Computed values

Formula, Space group, Case, Theory, Remark, DOS within ~0.4 eV of E_F [states/eV per atom]
NiCoSi, "Pnma, #62", -, DFT (PBEsol), doubtful, 0.720
C15 Laves phase Pd₂Ba, -, "Cu at the Pd position, site fraction 1/16", DFT (PBE), doubtful, 0.331
Al₂Hf₄CN, "P3̄m1, #164", -, DFT (PBEsol), -, 0.339
Si2CGe, R3m, -, DFT (r2SCAN), -, 0.080
Zr₂TiN₃, "P3̄m1, #164", -, optB88-vdW, -, 0.367
AlInScAs₃, "P3m1, #156", -, DFT (r2SCAN), -, 0.233
AlLa₃, "Pm3̄m, #221", "Hf at the La position, site fraction 1/24", DFT (PBE), -, 1.023
MoW₂GeSi₅, "I4mm, #107", "neutral Mo antisite on the Si site (site 3 of 5), supercell size: 36 atoms", DFT (PBE), -, 0.283
MoTiLa₂N₄, "P6̄m2, #187", -, DFT (PBEsol), -, 0.254
VN (vanadium nitride), "Fm3̄m, #225", -, DFT (PBEsol), -, 0.755
Ti₆CP₅, "P2/m, #10", -, DFT (PBE), -, 0.554
gamma-CuTi-type AgTi, -, "Pd at the Ag position, site fraction 1/16", DFT (PBEsol), -, 0.572